DFT results

Within HSE12, a (110)-oriented tetragonal Zn2OS surface [I-42d, tetragonal] (film 7.0 angstroms in thickness) (remark: doubtful: it includes the strain energy of another functional's geometry) is found to have a surface energy σ of 0.62 J/m².

Within MACE-MPA-0 (machine-learned potential), a (10-10)-oriented hexagonal NiZn2Al6 surface [P-62m, hexagonal] (film 17.9 angstroms in thickness) is found to have a surface energy σ of 0.80 J/m².

Within HSE03, a (110)-oriented alpha-ZrSi surface [Pnma, orthorhombic] (film 9.9 angstroms in thickness) (remark: doubtful: it includes the strain energy of another functional's geometry) is found to have a surface energy σ of 1.92 J/m².

The (010) surface of Fe11Si [Cmmm] (11.8 Å film) was studied in MACE-MPA-0 (machine-learned potential), where its surface energy σ equals 2.50 J/m².